Task: estimate the DD-PBE0 on HSE06 geometries result for As on Si's site next to N on O's site in α-quartz SiO2 (P3221) (charge -1, spin 1/2, about C1 symmetry, nucleus: Si with 4 O at 1.61 to 1.62 Å, 3.14 Å from the atom with the most spin) (remark: this charge is never the stable one; the isotropic part lacks core polarization).
Answer: isotropic HFCC of ²⁹Si -21.4 MHz and silicon-29 dipolar hyperfine coupling constant (A∥ − A_iso)/2 -1.30 MHz

Q: What does CCSD(T)//ωB97X-D3(BJ) give for the gas-phase dissociation V(SH)3 → V(SH)2 + SH (remark: not checked against measurements; some of this molecule's thresholds have a large triples correction)?
A: The bond dissociation energy (BDE) at 0 K is 2.97 eV.